Formula & System & Theory & Remark & Result \\
\hline
F⁻ attack on a WO2(OH)-OWO2OH cluster representing WO3 with W–O bond rupture in aqueous medium & with 2 extra explicit water molecules and 1 M etchant, route where the new group first attaches to the metal & LC-ωPBE-D3(BJ)/SMD//B3LYP-D4 & this method missed its lab check; the metal has fewer neighbors than in many solids, so may react far more easily than its film; the metal may hold too few waters; ωB97M-V's barriers on metals are below measured ones; forms with a further bridge, which can be much lower, were left out & Gibbs energy barrier at 25 °C (largest rise from the reactants or any minimum reached first) 35.4 kJ/mol; log10 of the Eyring rate per bond in s⁻¹ (25 °C, 1 mol/L of etchant) 6.6 \\
HF2⁻ attack on an YF2(H2O)-OY(OH)2(H2O) cluster representing Y2O3 with Y–O bond rupture in aqueous medium & with 3 extra explicit water molecules and 1 M etchant, route where the new group first attaches to the metal & LC-ωPBE-D3(BJ)/SMD//B3LYP-D4 & this method missed its lab check; another path, with a much lower barrier, may be taken instead; the metal has fewer neighbors than in many solids, so may react far more easily than its film; the metal may hold too few waters; ωB97M-V's barriers on metals are below measured ones; forms with a further bridge, which can be much lower, were left out & Gibbs energy barrier at 25 °C (largest rise from the reactants or any minimum reached first) 30.3 kJ/mol; log10 of the Eyring rate per bond in s⁻¹ (25 °C, 1 mol/L of etchant) 7.5 \\
hydrolytic Si–N scission by the acid H3O⁺(aq) in a Si(NHSiH3)2(NH2)-NHSiH3 cluster representing silicon nitride & 3 extra explicit H2O, [etchant] = 1 M, associative alternative to the lowest pathway found & r2SCAN-D4/SMD//B3LYP-D4 & this method missed its lab check; rough, as a constrained structure stands in for a saddle; ωB97M-V's Si-N barriers are far below those from measured etch rates & Gibbs energy barrier at 25 °C (largest rise from the reactants or any minimum reached first) 34.6 kJ/mol \\
the aqueous cleavage of the Si-As bond of SiH2(OH)-AsH2 (a cluster model of arsenic-doped silicon) by acid hydrolysis with H3O⁺ & 3 further explicit waters, etchant at 1 mol/L, associative path & r2SCAN-D4/SMD//B3LYP-D4 & this method missed its lab check; probably too high, as the hydronium must stay beside the bond & Gibbs energy barrier at 25 °C (largest rise from the reactants or any minimum reached first) 72.8 kJ/mol; log10 of the Eyring rate per bond in s⁻¹ (25 °C, 1 mol/L of etchant) 0.0 \\
OH⁻ attack on a Ti(OH)2F-OTi(OH)3 cluster representing TiO2 with Ti–O bond rupture in aqueous medium & hydrolysis reaction, 3 additional explicit waters, etchant concentration 1 mol/L & ωB97M-V/C-PCM//B3LYP-D4 & this method missed its lab check; the metal has fewer neighbors than in many solids, so may react far more easily than its film; the metal may hold too few waters; ωB97M-V's barriers on metals are below measured ones; forms with a further bridge, which can be much lower, were left out & Gibbs energy barrier at 25 °C (largest rise from the reactants or any minimum reached first) 30.3 kJ/mol; log10 of the Eyring rate per bond in s⁻¹ (25 °C, 1 mol/L of etchant) 7.5 \\
HF2⁻ attack on a Si(OSiH3)F2-OSiH3 cluster representing SiO2 with Si–O bond rupture in aqueous medium & 4 extra explicit H2O, [etchant] = 1 M, associative alternative to the lowest pathway found & ωB97M-V/SMD//B3LYP-D4 & this method missed its lab check & Gibbs energy barrier at 25 °C (largest rise from the reactants or any minimum reached first) 28.1 kJ/mol \\
HF2⁻ attack on a Sn(OH)3-OSn(OH)3 cluster representing SnO2 with Sn–O bond rupture in aqueous medium & with 2 extra explicit water molecules and 1 M etchant, route where the new group first attaches to the metal & ωB97M-V/C-PCM//B3LYP-D4 & this method missed its lab check; the metal has fewer neighbors than in many solids, so may react far more easily than its film; the metal may hold too few waters; ωB97M-V's barriers on metals are below measured ones; forms with a further bridge, which can be much lower, were left out & Gibbs energy barrier at 25 °C (largest rise from the reactants or any minimum reached first) 53.0 kJ/mol; log10 of the Eyring rate per bond in s⁻¹ (25 °C, 1 mol/L of etchant) 3.5 \\
H3PO4-assisted hydrolysis of the Ge-H bond in Ge(SiH3)3-H, a SiGe cluster model, in water & 3 extra explicit H2O, [etchant] = 1 M, direct route, no adduct & ωB97M-V/C-PCM//B3LYP-D4 & this method missed its lab check; ωB97M-V's barriers for Ge and SiGe are far above those from measured etch rates & Gibbs energy barrier at 25 °C (largest rise from the reactants or any minimum reached first) 152.9 kJ/mol; log10 of the Eyring rate per bond in s⁻¹ (25 °C, 1 mol/L of etchant) -14.0 \\
the aqueous cleavage of the W-O bond of WO2(OH)-OWO2OH (a cluster model of WO3) by acid hydrolysis with H3O⁺ & no further explicit waters, etchant at 1 mol/L, hydrolysis & ωB97M-V/SMD//B3LYP-D4 & this method missed its lab check; rough, as its top isn't a saddle; the metal has fewer neighbors than in many solids, so may react far more easily than its film; the metal may hold too few waters; with so few waters the barrier may be far off; ωB97M-V's barriers on metals are below measured ones; forms with a further bridge, which can be much lower, were left out & Gibbs energy barrier at 25 °C (largest rise from the reactants or any minimum reached first) 32.8 kJ/mol; log10 of the Eyring rate per bond in s⁻¹ (25 °C, 1 mol/L of etchant) 7.0 \\
Ge(SiH3)3-SiH3 + NH4⁺/F⁻ (aqueous Ge–Si cleavage, SiGe cluster model) & with 3 additional explicit waters, etchant as a preformed complex at 1 M, direct adduct-free alternative to the lowest pathway located & ωB97M-V/SMD//B3LYP-D4 & this method missed its lab check; ωB97M-V's barriers for Ge and SiGe are far above those from measured etch rates & Gibbs energy barrier at 25 °C (largest rise from the reactants or any minimum reached first) 198.6 kJ/mol \\
the aqueous cleavage of the Si-N bond of SiF3-N(CH3)2 (a cluster model of SiCN) by HF & 3 further explicit waters, etchant at 1 mol/L, an alternative to the lowest path found, associative path & LC-ωPBE-D3(BJ)/SMD//B3LYP-D4 & this method missed its lab check; rough, as a constrained structure stands in for a saddle; ωB97M-V's Si-N barriers are far below those from measured etch rates & Gibbs energy barrier at 25 °C (largest rise from the reactants or any minimum reached first) 64.6 kJ/mol \\
aqueous cleavage of the Si-O bond of Si(OH)3-OC(O)CH3 (a cluster model of deposited SiO2) by water & in neat water with 3 additional explicit waters, associative route & ωB97M-V/SMD//B3LYP-D4 & this method missed its lab check; rough, as its top isn't a saddle & Gibbs energy barrier at 25 °C (largest rise from the reactants or any minimum reached first) 46.6 kJ/mol; log10 of the Eyring rate per bond in s⁻¹ (25 °C, in pure water) 4.6 \\
F⁻ attack on a Si(OH)3-N(CH3)SiH3 cluster representing SiCN with Si–N bond rupture in aqueous medium & 1 M etchant, 3 more waters treated explicitly, associative channel & PBE0-D3(BJ)/SMD//B3LYP-D4 & this method missed its lab check; ωB97M-V's Si-N barriers are far below those from measured etch rates & Gibbs energy barrier at 25 °C (largest rise from the reactants or any minimum reached first) 61.7 kJ/mol; log10 of the Eyring rate per bond in s⁻¹ (25 °C, 1 mol/L of etchant) 2.0 \\
acid hydrolysis of the Si–O bond in the SiO2 cluster model SiF3-OSiH3 by aqueous H3O⁺ & 1 M etchant, 2 more waters treated explicitly, associative channel & ωB97M-V/SMD//B3LYP-D4 & this method missed its lab check; probably too high, as the hydronium must stay beside the bond & Gibbs energy barrier at 25 °C (largest rise from the reactants or any minimum reached first) 68.2 kJ/mol; log10 of the Eyring rate per bond in s⁻¹ (25 °C, 1 mol/L of etchant) 0.9; log10 of the second-order Eyring rate constant per bond in L mol⁻¹ s⁻¹ (25 °C, dilute limit) 0.9 \\
Si–N bond cleavage in Si(CH3)2(NH2)-NHSiH3 (SiCN cluster model) by HO2⁻ in aqueous solution with the anion's O–O bond left intact & 1 M etchant, 3 more waters treated explicitly, associative channel & ωB97M-V/C-PCM//B3LYP-D4 & this method missed its lab check; ωB97M-V's Si-N barriers are far below those from measured etch rates & Gibbs energy barrier at 25 °C (largest rise from the reactants or any minimum reached first) 85.9 kJ/mol; log10 of the Eyring rate per bond in s⁻¹ (25 °C, 1 mol/L of etchant) -2.3 \\
the aqueous cleavage of the Si-C bond of Si(OH)3-CH2F (a cluster model of a low-k film, as made or after a plasma) by water & 3 further explicit waters, in pure water, associative path & DLPNO-CCSD(T)/CBS//B3LYP-D4 plus ωB97M-V/SMD solvation & this method missed its lab check & Gibbs energy barrier at 25 °C (largest rise from the reactants or any minimum reached first) 189.0 kJ/mol; log10 of the Eyring rate per bond in s⁻¹ (25 °C, in pure water) -20.3 \\
aqueous Hf-O scission with the HF/H3O⁺ pair as the etchant (HfF3-OHf(OH)3 cluster for HfO2) & 3 additional explicit water molecules, 1 M pre-associated etchant, alternative to the lowest pathway found, incoming group binds to the metal first & ωB97M-V/C-PCM//B3LYP-D4 & this method missed its lab check; a structure keeps a stray imaginary mode; the metal has fewer neighbors than in many solids, so may react far more easily than its film; the metal may hold too few waters; ωB97M-V's barriers on metals are below measured ones; forms with a further bridge, which can be much lower, were left out & Gibbs energy barrier at 25 °C (largest rise from the reactants or any minimum reached first) 63.9 kJ/mol \\
cleavage of Si-O in Si(CH2CH2CF3)(OH)2-OSiH3 by the HF/H3O⁺ pair in water, Si(CH2CH2CF3)(OH)2-OSiH3 being a cluster model of either a low-k film or a silane monolayer & 3 more waters included explicitly, 1 mol dm⁻³ etchant with its components already associated, proceeds associatively, not by the lowest path found & PBE0-D3(BJ)/SMD//B3LYP-D4 & this method missed its lab check & Gibbs energy barrier at 25 °C (largest rise from the reactants or any minimum reached first) 75.1 kJ/mol \\
aqueous cleavage of the Si-H bond of Si-H at a corner of a ten-atom cage cut from silicon and capped with H, as on a (111) face (a cluster model of silicon) by water (helped by NH3) & 3 extra explicit H2O, [etchant] = 1 M, associative alternative to the lowest pathway found & LC-ωPBE-D3(BJ)/SMD//B3LYP-D4 & this method missed its lab check & Gibbs energy barrier at 25 °C (largest rise from the reactants or any minimum reached first) 127.7 kJ/mol \\
aqueous HO2⁻ oxidation of Si-C in Si(OSiH3)2(OH)-CH3, a cluster model for low-k organosilicate glass & stepwise oxidative pathway, 1 M etchant, 3 added explicit waters & PBE0-D3(BJ)/SMD//B3LYP-D4 & this method missed its lab check & Gibbs energy barrier at 25 °C (largest rise from the reactants or any minimum reached first) 116.9 kJ/mol; log10 of the Eyring rate per bond in s⁻¹ (25 °C, 1 mol/L of etchant) -7.7 \\
Si etch reaction in which OH⁻(aq) accompanied by N(CH3)4⁺(aq) cleaves the Si-Si bond of the model cluster SiH2(OH)-SiH3 & associative mechanism, 3 additional explicit waters, preformed etchant complex at 1 mol/L & PBE0-D3(BJ)/SMD//B3LYP-D4 & this method missed its lab check & Gibbs energy barrier at 25 °C (largest rise from the reactants or any minimum reached first) 58.7 kJ/mol; log10 of the Eyring rate per bond in s⁻¹ (25 °C, 1 mol/L of preassociated etchant) 2.5 \\
the aqueous cleavage of the Si-C bond of Si(OH)3-CH3 (a cluster model of a low-k organosilicate) by water & no further explicit waters, etchant at 1 mol/L, direct path with no adduct & ωB97M-V/SMD//B3LYP-D4 & this method missed its lab check & Gibbs energy barrier at 25 °C (largest rise from the reactants or any minimum reached first) 210.5 kJ/mol; log10 of the Eyring rate per bond in s⁻¹ (25 °C, in pure water) -24.1 \\
the aqueous cleavage of the Si-N bond of Si(OH)3-N(SiH3)2 (a cluster model of silicon nitride) by water (helped by acetic acid) & 3 further explicit waters, etchant at 1 mol/L, an alternative to the lowest path found, associative path & r2SCAN-D4/SMD//B3LYP-D4 & this method missed its lab check; ωB97M-V's Si-N barriers are far below those from measured etch rates & Gibbs energy barrier at 25 °C (largest rise from the reactants or any minimum reached first) 77.1 kJ/mol \\
oxidation of Si(OH)2F-CH2SiH3 at its Si-C bond by HO2⁻ ion in water (cluster model of SiC or SiCO) & stepwise oxidative pathway, 1 M etchant, 3 added explicit waters & ωB97M-V/SMD//B3LYP-D4 & this method missed its lab check; probably too high, as this functional overestimates saddles with a long O-O bond & Gibbs energy barrier at 25 °C (largest rise from the reactants or any minimum reached first) 127.6 kJ/mol; log10 of the Eyring rate per bond in s⁻¹ (25 °C, 1 mol/L of etchant) -9.6; log10 of the second-order Eyring rate constant per bond in L mol⁻¹ s⁻¹ (25 °C, dilute limit) -6.6 \\